Simulation summary

Br₄Na₂Sb in I4/mmm, wavelength: 633, thickness: 10 by GGA-PBE => CIE b* 51, chroma √(a*² + b*²) 57, total solar absorptance of a smooth, flat surface 48 %, daylight transmittance at a film thickness of 10 nm 97 %, hyperbolic bandwidth 1.96 eV, polarised reflectance contrast ΔR at 633 nm 71 points
Li2RhIr in P-6m2 by r²SCAN => mass density 9.73 g/cm3, energy relative to competing phases 38 meV atom⁻¹, atomisation energy per atom 4.14 eV per atom, N(E_F) 0.55 per eV per atom
NaTlO2 in R-3m by r²SCAN => formation energy per atom -1.2 eV per atom
Ag₂LiPt₂ in R3̄m by r²SCAN => lowest principal resistivity ρ_min at 300 K (phonon scattering only) 3.26 μΩ·cm, resistivity anisotropy ρ_max/ρ_min 5.11, phonon-limited resistivity at 77 K from the Ziman formula (r2SCAN) 0.81 μΩ·cm, r2SCAN phonon-limited TCR at 300 K 0.354 % per K, electron transport lifetime τ_tr at 300 K (Drude model, r2SCAN) 23.3 fs, intraband plasma energy at the r2SCAN level 6.87 eV
KSnBr2F in Imm2 by r2SCAN+rVV10 => mass density 4.03 g/cm3, energy relative to competing phases 51 meV atom⁻¹, atomisation energy per atom 3.40 eV per atom
BeBiF₇Hg₂ in Pc by HSE06 => calculated bandgap 4.2 eV
LiAgBi in P-6m2 by GGA-PBEsol => calculated bandgap 0.0 eV
NaPSn in R3m by r²SCAN => formation energy per atom -0.4 eV per atom
BaH₆IrNa in F4̄3m by HSE06 => calculated E_g (direct) 4.59 eV
Li3TmCuO4 in P-1 by GGA-PBEsol => cell volume per atom 10 A^3/atom
LuYCl3 in C2/m by HSE06 => calculated bandgap 1.3 eV
KSmTe₂ in R3̄m by r2SCAN+rVV10 => cell volume per atom 36 A^3/atom